First-principles data

Within binary-encounter-Bethe (BEB) theory on G0W0 levels//ωB97X-D3(BJ), gaseous SnMe3(OiPr) (name: isopropoxotrimethyltin) (remark: not checked against measurements) is found to have an electron-impact ionization rate constant (Maxwellian EEDF, T<sub>e</sub> = 2 eV) of 5.4e-16 m³/s, an electron-impact ionization rate constant (Maxwellian EEDF, T<sub>e</sub> = 3 eV) of 4.6e-15 m³/s, an electron-impact ionization rate constant (Maxwellian EEDF, T<sub>e</sub> = 5 eV) of 3.2e-14 m³/s and an electron-impact ionization rate constant (Maxwellian EEDF, T<sub>e</sub> = 10 eV) of 1.7e-13 m³/s. the gas-phase reaction MoCl<sub>3</sub>I<sub>2</sub> + HI → MoCl<sub>2</sub>I<sub>3</sub> + HCl was studied in ωB97X-D3(BJ), where its internuclear separation of the reacting Mo–Cl bond in the first reactant equals 2.27 Å, its Mayer bond index for the Mo-Cl bond that reacts in the first reactant equals 1.16, its Hirshfeld partial charge on the Mo atom of the first reactant equals 0.52 e, its r(H-I) for the reacting bond of reactant 2 equals 1.61 Å and its BO_Mayer(H–I) of the reacting bond in reactant 2 equals 0.99. Within TASK on r2SCAN geometries, crystalline InGaZnO<sub>4</sub> (R3m) at a substitutional Re doping level of 1.4×10²¹/cm³ (Zn-site fraction 11.1%) (crystal with Ga and Zn on separate layers, periodic array of neutral dopants, at the pristine r2SCAN lattice, dopant site point group 1, spin-orbit coupling not included) (remark: the same calculation in HSE06 missed its lab check; another form is close in energy, and other methods may prefer it) is found to have a calculated Δ(E<sub>C</sub> − E<sub>V</sub>) of the pristine host with the same density n of jellium-compensated electrons of -0.034 eV, an optical bandgap increase of the undoped host with as many excess electrons in a homogeneous neutralizing background of 1.244 eV, an electron optical effective mass (undoped host, same electron concentration, jellium background) of 0.473 m0 and an unscreened plasma energy E<sub>p</sub> of the undoped host with an equal conduction-electron density on a uniform positive background of 1.99 eV. Within DFT-r2SCAN, a hydroxyl's H at interstitial H (charge -1; with two electrons trapped on metals) in amorphous multicomponent oxide with In, Ga and Zn cations in a mole ratio of 2:2:1 (remark: such values missed their lab check, which had only other elements; a learned potential made the glass; some sites may ionize in a larger cell; some sites aren't minima in HSE06; some sites include a lasting rearrangement of the glass; most sites are probably less stable than at charge +1) is found to have an average absolute value of C_Q(²H) across 33 sites of 0.238 MHz, a magnitude of the ²H NQCC C_Q, lowest of 33 sites of 0.116 MHz, a maximum magnitude of the ²H quadrupolar coupling constant C_Q over 33 sites of 0.310 MHz, a 1σ variation over 33 sites in the unsigned ²H NMR quadrupolar coupling C_Q of 0.043 MHz and an average of abs(C_Q) for hydrogen-2 over the 5 sites where the O it is bound to is bonded to 2 In of 0.253 MHz. A Cl atom (in Cl3Ti; bonded to Ti; accepting an H bond from O; one of 3 alike) of the adsorbed product of the step O-H* + TiCl4 → O-TiCl3* + HCl on GaAs(110) fully covered with Ga-OH and As-H groups (one OH per top Ga, one H per top As) (coverage = 0.74/nm2) was studied in r2SCAN on r2SCAN+rVV10 geometries (remark: the surface is metastable, as it has a lower form; the product may have lower forms), where its atoms-in-molecules (AIM) charge on Cl in the ground state equals -0.57 e, its final-state partial charge on Cl from Bader analysis, including the charge of the core hole equals 0.10 e and its ΔN<sub>Bader</sub> of the adsorbate (core-hole state minus ground state, overestimates charge transfer) equals 0.22. Within DFT-r2SCAN, Pt on Mg's site in MgO [Fm-3m] (charge -2) (remark: such values missed their lab check, which had only other elements; the frozen core may make Mg's shifts 10 to 20% too large) is found to have a Mg 2p E<sub>B</sub>(defective) − E<sub>B</sub>(pristine) in the initial-state picture for an atom 2.3 Å from the defect centre of -0.91 eV, a Mg 2p binding-energy shift from the defect-free crystal in the initial-state approximation (average of 4 atoms 2.6 Å from the defect center) of -0.64 eV, a Mg 2p binding-energy shift from the defect-free crystal in the initial-state approximation (average of 2 atoms 3.2 Å from the defect center) of -1.15 eV and a Mg 2p binding-energy shift from the defect-free crystal in the initial-state approximation (average of 2 atoms 4.4 Å from the defect center) of -1.06 eV. Within RPBE//r2SCAN+rVV10, the reaction Hf* + 4 F* + 3 Hacnac(g) → Hf vacancy + HfF(acnac)3(g) + 3 HF(g) (acnac = 4-iminopent-2-en-2-olate) at a top Hf atom (originally bonded to 6 F; already out on the surface, 6.3 Å from its lattice site) on fluorinated monoclinic HfO2(-111), with 18.3 F per nm² (in a rebuilt form of the surface, 1.31 nm² cell) (remark: r2SCAN+rVV10 missed its lab check on which materials etch; the surface has many rebuilt forms, and lower ones may exist; the surface is metastable, as it has a lower form) is found to have an overall reaction energy per removed atom of 2.42 eV. W at the In position paired with an In monovacancy in InGaZnO<sub>4</sub> [P2/m] (Ga and Zn ordered in rows, charge -1, spin 1/2, on the In site with 6 O at a mean 2.19 Å and the In site with 6 O at a mean 2.19 Å, about C1 symmetry, nucleus: Ga with 5 O at 1.87 to 2.17 Å, 3.57 Å from the atom with the most spin) was studied in DFT-HSE06 (remark: sensitive to the k-mesh; the isotropic part lacks core polarization), where its isotropic hf interaction constant a of ⁶⁹Ga equals 60.2 MHz and its Ga-69 dipolar hyperfine constant A<sub>dip</sub> (A∥ = A<sub>iso</sub> + 2A_dip) equals 2.60 MHz. The etch step (*Si)3Si(OH) + HF(g) + HF(g) → (*Si)2SiF(OH) + *SiH + HF(g) (HF breaking the Si-Si back bond, with a second HF as the proton's relay) on Si(111), with one OH on each top Si atom (1.15 nm² cell) was studied in RPBE//r2SCAN+rVV10 (remark: r2SCAN+rVV10 missed its lab check on barriers), where its E<sub>a</sub> (from the adsorbed state) equals 2.06 eV, its E(TS) − E(separated reactants) equals 1.23 eV and its reverse barrier from the adsorbed products equals 1.39 eV. a Si dangling bond (backed by two Si and one O) with added H near the interface of SiO2 on Si(001) under 1.5% biaxial tension (0.8 angstroms inside the silicon from interface 2) was studied in DFT-r2SCAN (remark: one site in one model; a lower structure may be missing; the same calculation in HSE06 missed its lab check), where its hydrogen binding energy (positive when bound, relative to the free atom) for a charge-conserving reaction at q = 0 equals 3.40 eV, its binding energy relative to an isolated H atom with the Fermi level at the Si valence band maximum (positive = bound) equals 3.22 eV, its binding energy E<sub>b</sub> with respect to a free H atom (E<sub>F</sub> at Si mid-gap, E<sub>b</sub> > 0 if bound) equals 3.40 eV and its E<sub>b</sub> vs. free H atom (E<sub>F</sub> = E<sub>C</sub> of Si, positive if bound) equals 3.40 eV. CaAu2 [Imma] ((110) top surface, current along [1-11], single crystal with fully diffuse surfaces) was studied in r2SCAN + a Boltzmann size-effect model (remark: not checked against measurements; its bulk resistivity comes from a calculation that missed its lab check), where its film resistivity ρ at t = 5 nm, T = 295 K equals 34.2 uOhm cm, its film resistivity ρ at t = 10 nm, T = 295 K equals 24.1 uOhm cm and its film resistivity ρ at t = 20 nm, T = 295 K equals 18.8 uOhm cm. The band of the antisymmetric Ru-C stretch of CH bonded to two C and Ru (mixed with the skeletal bend at CH bonded to two C and Ru; 2 modes per cell) at the reacting site after the step RuCp2 → Ru(C5H5)* + C5H5* on pristine Al(111) (supercell cross-section 1.1 nm²) was studied in r2SCAN+rVV10 (remark: such values missed their lab check in r2SCAN+rVV10; the product may have lower forms), where its intensity-weighted ⟨ν̃_harm⟩ equals 334 cm-1 and its vibrational wavenumber in the harmonic approximation with hydrogen exchanged for deuterium equals 314 cm-1. Within HSE06-D3(BJ)//r2SCAN+rVV10 with a CCSD(T) cluster correction, the etch step (*C)2(*CH)CH + HF(g) → (*C)2CHF + *CH2 (HF breaking the C-C dimer bond) on dimer-reconstructed diamond(100)-(2×1) capped with one H per dimer atom (supercell cross-section 1.01 nm²) (remark: not checked against measurements) is found to have a binding energy of the reactant to the surface (negative if bound) of -0.12 eV and a relative energy of the product (separated reactants = 0) of 1.61 eV. Be at the Al position paired with Hf at the Al position in 2H-AlN (ground-state structure at each charge state q) was studied in DD-r2SCAN (remark: not checked against measurements), where its lowest eigenvalue of the elastic dipole tensor in charge state 0 (positive for lattice expansion) equals -0.8 eV, its intermediate eigenvalue of the elastic dipole tensor in charge state 0 (positive for lattice expansion) equals 7.2 eV and its maximum eigenvalue of the elastic dipole tensor P<sub>ij</sub> for q = 0 (positive = expansive) equals 7.7 eV. Within LAK ΔSCF on r2SCAN geometries, an O atom (neighbours Ga at 1.85 Å (which has 4 O), Ga at 1.87 Å (3 O), Zn at 1.93 Å (4 O); 2.94 Å from the defect) at an O vacancy holding one H (charge -1; as H on metal; the missing O was bonded to 3 Ga; nearest metals Ga at 1.7 Å, Ga at 1.8 Å, Ga at 2.2 Å, Zn at 2.9 Å and Ga at 3.1 Å) in a-GaZnO (Ga:Zn = 2:1) (remark: not checked against measurements; a learned potential made the glass; metals trap two of the electrons; without the cell's charged background, about 0.2 eV higher per unit of positive charge) is found to have an O 1s binding energy relative to the average for oxygen in the defect-free film of -0.53 eV. Within RPBE//rev-vdW-DF2, Co(CO)<sub>3</sub>(NO)* → Co(CO)<sub>2</sub>(NO)* + CO* on the (110) face of CoAl, Al/Co-terminated, with 3.3 C<sub>2</sub>H<sub>5</sub> nm⁻² preadsorbed (cell cross-section 0.91 nm^2) (remark: the saddle has no imaginary mode on a rigid slab; further bonds break past the saddle) is found to have an E<sub>a</sub> from the adsorbed reactant of 0.28 eV and an E<sub>TS</sub> − E(gas-phase reactant) of -0.75 eV. An O atom (bonded to 4 Zn at 1.94 to 2.17 Å) in amorphous multicomponent oxide with In, Ga and Zn cations in a mole ratio of 2:1:3 (defect-free quenched configuration #7) was studied in DFT-r2SCAN (remark: such values missed their lab check; a learned potential made the glass), where its oxygen-17 quadrupolar coupling C_Q equals 3.46 MHz and its asymmetry η<sub>Q</sub> of the quadrupole coupling tensor equals 0.44. the ligand redistribution Al(C<sub>2</sub>H<sub>5</sub>)(CH<sub>3</sub>)Cl(g) + Zn(C<sub>2</sub>H<sub>5</sub>)<sub>2</sub>(g) → Al(C<sub>2</sub>H<sub>5</sub>)<sub>2</sub>Cl(g) + Zn(C<sub>2</sub>H<sub>5</sub>)(CH<sub>3</sub>)(g) was studied in ωB97M-V//ωB97X-D3(BJ) (remark: not checked against measurements), where its molar reaction enthalpy Δ<sub>r</sub>H at T = 298 K equals -3.6 kJ/mol, its free enthalpy of reaction Δ<sub>r</sub>G at 100 °C and 1 bar equals -1.2 kJ/mol, its free enthalpy of reaction Δ<sub>r</sub>G at 200 °C and 1 bar equals -0.6 kJ/mol, its free enthalpy of reaction Δ<sub>r</sub>G at 300 °C and 1 bar equals 0.1 kJ/mol and its free enthalpy of reaction Δ<sub>r</sub>G at 400 °C and 1 bar equals 0.7 kJ/mol. Within DFT-r2SCAN, a Ga atom (neighbours O at 1.80, 1.83, 1.84 and 2.00 Å; nearest metal Ga at 2.77 Å; 2.45 Å from the defect) at an O vacancy (charge +2; the missing O was bonded to 1 In and 2 Ga; nearest metals In at 2.2 Å, Ga at 2.4 Å, Ga at 2.8 Å, In at 2.9 Å and In at 3.4 Å) in a-InGaO (In:Ga = 1:1) (remark: such values missed their lab check; a learned potential made the glass; includes a lasting rearrangement of the glass) is found to have a C_Q (e²qQ/h) of ⁷¹Ga of 35.2 MHz and an asymmetry η<sub>Q</sub> of the quadrupole coupling tensor of 0.20. Within r2SCAN+rVV10, a single cobalt adatom on bare WC(0001) ending in W is found to have a d<sub>min</sub>(adatom–W) at the lowest-energy adsorption site of 2.48 Å, a perpendicular height over the clean surface's highest atom, in the most favorable site of 1.81 Å, a Bader partial charge at the energetically preferred site of -0.20 e and an adatom local spin magnetic moment, magnitude, by Hirshfeld analysis at the energetically most favorable site of 1.79 μB. A Si atom (bonded to 3 C at 1.82 to 1.83 Å; 2.1 Å from the defect's centre; 6.1 Å into the 4H-SiC from the interface at the C face (000-1) of 4H-SiC) at a C vacancy (charge +2; 6.4 Å into the 4H-SiC from the interface at the Si face (0001) of 4H-SiC) in a stack of SiO2 on the polar faces of 4H-SiC was studied in PBEsol ΔSCF on HSE06 geometries (remark: atoms' shifts narrowly missed their lab check; one small model of the interface; the frozen core made Si's shifts 12% too large in test molecules), where its ΔE<sub>B</sub>(Si 2p) relative to the same atom in the defect-free system equals 0.98 eV, its initial-state component of the Si 2p CLS vs. the same atom in the defect-free cell equals 1.42 eV and its final-state (screening) contribution to the Si 2p binding energy shift relative to the same atom in the defect-free structure equals -0.44 eV. Within DFT-PBEsol, H diffusion in bulk hcp Ti (remark: the same calculation in r2SCAN missed its lab check) is found to have a sum of migration energy and any defect formation energy of 0.54 eV. Within r2SCAN ΔSCF on r2SCAN+rVV10 geometries, a surface Ta atom (bonded to 5 N, and to O of the adsorbate; 0.4 Å below the adsorbate-free surface's top heavy atom) beside intact adsorbed acetone on clean cubic TaN(100) in a distorted geometry (coverage = 0.65/nm2) (remark: its lab check passed, but had no case like this; the thin slab distorts; the surface is metastable, as it has a lower form; the slab is probably too thin, so it may be 0.4 eV off) is found to have a Ta 4f7/2 binding energy shift relative to the substrate peak of 0.20 eV, a Ta 4f7/2 CLS in the initial-state approximation, relative to the substrate peak of 0.02 eV and a final-state contribution to the Ta 4f7/2 core-level shift relative to the substrate peak of 0.18 eV. The etch step (*O)3Si(OSi(CH3)3) + H2O(g) → (*O)2Si(OH)(OSi(CH3)3) + *OH (H2O breaking the Si-O back bond) on SiO<sub>2</sub> (amorphous) with 2.1 × 10¹⁴ OSiMe3/cm² and 2.1 × 10¹⁴ OH/cm² (reaction site: Si, initial bonds to O: 1.59, 1.61, 1.65 and 1.65 Å, bond broken: 1.65 Å, cell area: 1.45 nm²) was studied in r2SCAN+rVV10 (remark: one patch of a glass that a learned potential made; one site of one small amorphous model), where its Si-O distance at the transition state (a bond that the reaction forms) equals 1.81 Å, its O-H distance at the transition state (a bond that the reaction forms) equals 1.56 Å, its oxygen–hydrogen separation in the transition state for the bond that breaks equals 1.02 Å, its silicon–oxygen separation in the transition state for the bond that breaks equals 2.15 Å and its lower bound on the magnitude of the TS imaginary frequency equals 249 cm-1. layered hexagonal AlN co-doped with 8.33 cat% Zn and 8.33 cat% Ti, held flat (epitaxially strained to the (0001) plane of the wurtzite phase at -3% biaxial strain, single Al<sub>40</sub>Zn<sub>4</sub>Ti<sub>4</sub>N<sub>48</sub> SQS) was studied in DFT-r2SCAN (remark: not checked against measurements), where its lattice constant a equals 3.047 Å and its cell length c equals 4.697 Å. Os at the Ti position in rutile TiO<sub>2</sub> [P4<sub>2</sub>/mnm] (0 charge state, total spin 1, close to D2h) was studied in r2SCAN on HSE06 geometries, where its spin population summed over all O atoms equals 0.55 electrons, its spin population summed over all Os atoms equals 1.35 electrons and its spin population summed over all Ti atoms equals 0.10 electrons. gaseous BMe3(SMe2) (name: (dimethyl sulfide)trimethylboron) was studied in binary-encounter-Bethe (BEB) theory on Hartree-Fock orbitals with an ωB97M-V threshold (remark: not checked against measurements), where its electron-impact TICS at 10 eV equals 0.0967 Å², its electron-impact TICS at 12 eV equals 0.704 Å², its electron-impact TICS at 15 eV equals 2.50 Å², its electron-impact TICS at 20 eV equals 7.15 Å², its electron-impact TICS at 30 eV equals 13.9 Å² and its electron-impact TICS at 50 eV equals 19.4 Å². the first transition state in the aqueous cleavage of the Ge-O bond of Ge(OH)3-OGe(OH)3 (a cluster model of GeO2) by HF2⁻ (2 further explicit waters, etchant at 1 mol/L, associative path; at this point: Ge-F forms and H transfer) was studied in ωB97M-V/SMD//B3LYP-D4, where its bond order (Wiberg) of the Ge–O linkage to the departing fragment equals 0.72, its IAO-derived charge of the germanium center equals 1.75 e, its IAO-derived partial atomic charge on the O being displaced equals -0.94 e and its WBI(Ge–F, forming) equals 0.20. Ti-substituted Pca2₁ Hf<sub>0.75</sub>Zr<sub>0.25</sub>O<sub>2</sub>, 6.25% of cation sites (no applied stress, one SQS realization with cell contents Hf<sub>23</sub>Zr<sub>7</sub>Ti<sub>2</sub>O<sub>64</sub>) was studied in DFT-PBEsol (remark: not checked against measurements), where its lattice constant a equals 5.225 Å, its cell length b equals 5.006 Å and its cell length c equals 5.034 Å. The etch step (*N)3Si(OH) + H2O(g) + H2O(g) → (*N)2Si(OH)2 + *NH + H2O(g) (H2O breaking the Si-N back bond, with a second H2O as the proton's relay) on a-Si<sub>3</sub>N<sub>4</sub> (NH<sub>2</sub> areal density = 4.3 nm⁻², NH areal density = 4.3 nm⁻²) (at the Si atom initially bonded to one O (1.65 Å) and three N (1.73, 1.78, 1.79 Å), 1.78 Å bond cleaved, 1.16 nm² surface cell) was studied in rev-vdW-DF2//r2SCAN+rVV10 (remark: not checked against measurements; one patch of a glass that a learned potential made; one site of one small amorphous model; the surface is metastable, as it has a lower form), where its E<sub>coads</sub> (both molecules before reaction, negative when bound) equals -1.39 eV and its rxn energy (sep. reactants → sep. products, best site found) equals -1.52 eV. Within DFT-PBEsol, randomly distributed substitutional Re on Al sites in Al<sub>3</sub>Sc [Pm-3m] (2.9 defects per 100 lattice sites, i.e. 4% of the Al sublattice) is found to have an rms displacement u<sub>rms</sub> of atoms from their lattice sites of 0.06 Å and a largest principal strain against the perfect crystal at equal volume, in any cell, uncertain by up to 2 points of 0.3 %. Within optB88-vdW//rev-vdW-DF2, SiCl<sub>4</sub> adsorbed on Si-terminated NiSi<sub>2</sub>(111) precovered with 15.6 Ni per nm² (cell cross-section 1.15 nm^2) (remark: the same calculation in rev-vdW-DF2 missed its lab check on clean surfaces) is found to have an E<sub>ads</sub> (negative if bound) of -0.88 eV.